Crystal & Symmetry & Case & Method & Remark & Result & expt. \\
\hline
Cs$_{2}$MgI$_{4}$ & #139 & - & LDA & - & average high-frequency dielectric constant 3.468; mean long-wavelength refractive index 1.862; optical birefringence (extraordinary minus ordinary) -0.039 & - \\
Ca$_{2}$ZnAsSb & #36 & - & r²SCAN & doubtful & average high-frequency dielectric constant 10.29; mean long-wavelength refractive index 3.208 & - \\
AgCuAl$_{2}$Te$_{4}$ & #121 & - & GGA-PBEsol & doubtful & average high-frequency dielectric constant 9.980; average κ$_{L}$ at 300 K 4.966 W/(m K); in-plane (⊥ c) lattice thermal conductivity at 300 K 5.234 W/(m K); c-axis component of the lattice thermal conductivity tensor at 300 K 4.432 W/(m K); direction-averaged lattice contribution to the thermal conductivity at 300 K with every element isotopically pure 5.027 W/(m K); mean long-wavelength refractive index 3.159 & - \\
monoclinic Y2O3 & C2/m & - & r2SCAN+D3(BJ) & - & average high-frequency dielectric constant 4.035; mean long-wavelength refractive index 2.009 & refractive index = 1.97 (B-type, at 589 nm, only one index listed); Y2O3 (Ia-3): electronic permittivity = 3.64 \\
BaSrSb$_{2}$O$_{4}$Cl$_{2}$ & #38 & - & GAM & - & average high-frequency dielectric constant 3.735; mean long-wavelength refractive index 1.933 & - \\
Li$_{4}$CuNBrCl & #44 & +1% biaxial strain in the (010) plane & GGA-PBEsol & doubtful & average high-frequency dielectric constant 4.552; mean long-wavelength refractive index 2.134 & - \\
ScLiS$_{2}$ & #166 & - & r2SCAN+D3(BJ) & - & average high-frequency dielectric constant 4.829; mean long-wavelength refractive index 2.197; optical birefringence (extraordinary minus ordinary) -0.462 & - \\
RbBrF$_{2}$ & #194 & +2.25% shear strain between [0001] and [1-100] & GGA-PBEsol & - & average high-frequency dielectric constant 2.174; mean long-wavelength refractive index 1.474 & - \\
PbMgSSe & P-4m2 & - & GGA-PBEsol & doubtful & average high-frequency dielectric constant 6.540; mean long-wavelength refractive index 2.557 & - \\
Ba$_{2}$CN$_{2}$BrCl & #8 & - & GGA-PBEsol & - & average high-frequency dielectric constant 3.374; mean long-wavelength refractive index 1.837 & - \\
Cu$_{2}$CdHfSe$_{2}$Te$_{2}$ & #42 & +0.5% biaxial strain in the (001) plane & r²SCAN & doubtful & average high-frequency dielectric constant 9.017; mean long-wavelength refractive index 3.003 & - \\
MgCdZnWO6 & R3 & - & EV93 & - & average high-frequency dielectric constant 4.723; mean long-wavelength refractive index 2.173; optical birefringence (extraordinary minus ordinary) -0.057 & - \\